- Pca2₁ ZrO₂ with 3.12% Mg on cation sites, compensated by vacancies on 1.56% of O sites, biaxially strained (+3%) (001) film, single Zr₃₁MgO₆₃ SQS, coherent polarization reversal, O-crossing path through Pbcm (cation planes traversed): DFT (r2SCAN) (remark: not checked against measurements) switching barrier 164.2 meV per formula unit, energy of the reversed state relative to the start, with the dopants left in place 0.1 meV per formula unit, spontaneous polarization (half the charge switched along c) 76.1 μC/cm²
- Pca2₁ ZrO₂ with 3.12% Sr on cation sites, compensated by vacancies on 1.56% of O sites, biaxially strained (-1%) (111) film, single Zr₃₁SrO₆₃ SQS, coherent polarization reversal, O-crossing path through Pbcm (cation planes traversed): DFT (PBEsol) (remark: not checked against measurements) switching barrier 127.6 meV per formula unit, energy of the reversed state relative to the start, with the dopants left in place -0.5 meV per formula unit, spontaneous polarization (half the charge switched along c) 63.5 μC/cm²
- Pca2₁ HfO₂ with 3.12% Ca on cation sites, compensated by vacancies on 1.56% of O sites, (001) film, -1% biaxial strain, one Hf₃₁CaO₆₃ SQS, lowest-barrier unconstrained switching path found, 32 f.u.: DFT (r2SCAN) (remark: not checked against measurements; the path passes a structure below both polar states) switching barrier 32.3 meV per formula unit
- polar orthorhombic (Pca21) HfO2 with Zr on 50% of the cation sites, with the dopants filling adjacent cation planes in turn, normal to the polar phase's c axis, stress-free, Hf16Zr16O64 cell, uniform polarization reversal through the tetragonal structure: DFT (LDA) (remark: not checked against measurements) switching barrier 54.8 meV per formula unit, energy of the reversed state relative to the start, with the dopants left in place 0.0 meV per formula unit, spontaneous polarization (half the charge switched along c) 56.6 μC/cm²
- Er-doped wurtzite AlN with Er on 25% of cation sites, zero stress, single Al₃₆Er₁₂N₄₈ SQS, lowest-energy unconstrained switching path found, 48 f.u. reversed: DFT (PBEsol) (remark: not checked against measurements) switching barrier 66.5 meV per formula unit
- Ce-alloyed polar Pca2₁ HfO₂ with Ce on 6.25% of cation sites, biaxially strained (-2%) (111) film, single Hf₃₀Ce₂O₆₄ SQS, coherent polarization reversal, O-crossing path through Pbcm (cation planes traversed): HSE06 on r2SCAN+rVV10 geometries (remark: not checked against measurements) switching barrier 171.8 meV per formula unit
- Pca2₁ HfO₂:N (3.12% anion-site substitution, 1.56% of O sites vacant for charge compensation), homogeneous switching, Pca2_1 → Pbcm → Pca2_1 with O crossing the cation planes, stress-free Hf₃₂O₆₁N₂ cell: DFT (PBEsol) (remark: not checked against measurements) switching barrier 177.2 meV per formula unit, energy of the reversed state relative to the start, with the dopants left in place 19.9 meV per formula unit, spontaneous polarization (half the charge switched along c) 67.2 μC/cm²
- Pca2₁ HfO₂ with 6.25% Al on cation sites, compensated by vacancies on 1.56% of O sites, biaxially strained (+1%) (111) film, single Hf₃₀Al₂O₆₃ SQS, coherent polarization reversal through the tetragonal structure: DFT (PBEsol) (remark: not checked against measurements; the tetragonal structure is distorted) switching barrier 57.2 meV per formula unit, energy of the reversed state relative to the start, with the dopants left in place 37.2 meV per formula unit, spontaneous polarization (half the charge switched along c) 43.2 μC/cm²
- polar orthorhombic (Pca21) ZrO₂ with Sc on 3.12% of the cation sites and F on 1.56% of the anion sites, unstressed, one Zr₃₁ScO₆₃F SQS, uniform polarization inversion, polar → tetragonal → reversed polar: DFT (LDA) (remark: not checked against measurements) switching barrier 39.9 meV per formula unit, energy of the reversed state relative to the start, with the dopants left in place 3.6 meV per formula unit, spontaneous polarization (half the charge switched along c) 54.9 μC/cm²
- Y-doped wurtzite Al₀.₇₅Sc₀.₂₅N with Y on 8.33% of cation sites, (0001) film, -3% biaxial strain, one Al₃₂Sc₁₂Y₄N₄₈ SQS, lowest-barrier unconstrained switching path found, 48 f.u.: HSE06 on r2SCAN+rVV10 geometries (remark: not checked against measurements) switching barrier 65.4 meV per formula unit
- Pca2₁ HfO₂ with 3.12% Ba on cation sites, compensated by vacancies on 1.56% of O sites, biaxially strained (0%) (111) film, single Hf₃₁BaO₆₃ SQS, coherent polarization reversal through the tetragonal structure: HSE06 on r2SCAN+rVV10 geometries (remark: not checked against measurements; the tetragonal structure is distorted) switching barrier 69.0 meV per formula unit
- GaN (wurtzite), Mg content 33.3% and Ta content 16.7% of cation sites, zero external stress, single Ga₂₄Mg₁₆Ta₈N₄₈ SQS cell, concerted ferroelectric switching via layered hexagonal geometry: DFT (r2SCAN) (remark: not checked against measurements) switching barrier 124.6 meV per formula unit, energy of the reversed state relative to the start, with the dopants left in place -7.1 meV per formula unit, spontaneous polarization (half the charge switched along c) 117.8 μC/cm²